First-principles data

hydroxylated (101) surface of α-cristobalite SiO2, 4.9 OH nm⁻², all single silanols, reaction O-AlMe2* + O3 → O-AlMe(OOOMe)* (oxidant's insertion; following O-H* + AlMe3 → O-AlMe2* + CH4; the grafted Al is bonded to one O and one OH of the surface), A = 1.63 nm² per surface cell by rev-vdW-DF2//r2SCAN+rVV10 (remark: not checked against measurements) => ΔE_rxn from the separated reactants to the product -3.00 eV, ΔE_rxn from the separated reactants to the product, at the most favourable site found -3.46 eV
β-Si3N4(0001) with 6.0 NH2 and 6.0 NH per nm², reaction N-Zr(NEtMe)3* + N2H4 → N-Zr(NEtMe)2(NHNH2)* + HNEtMe (co-reactant's ligand exchange; following N-H* + Zr(NEtMe)4 → N-Zr(NEtMe)3* + HNEtMe; the grafted Zr is bonded to one NH and one NH2 of the surface), 1.50 nm² cell by RPBE//r2SCAN+rVV10 (remark: not checked against measurements; includes a rearrangement of the surface) => binding energy of the reactant to the surface (negative if bound) -0.12 eV